Compound & Space group & Functional & Result \\
\hline
Cr2Al & P-3m1 & DFT-r2SCAN & nearest neighbours (Cr–Cr) 2.53 Å; nearest neighbours (Al–Al) 2.61 Å \\
hexagonal Sr$_2$Rh$_{12}$Ge$_7$ & No. 174 & DFT-r2SCAN & nearest neighbours (Rh–Ge) 2.36 Å; nearest neighbours (Sr–Ge) 3.15 Å \\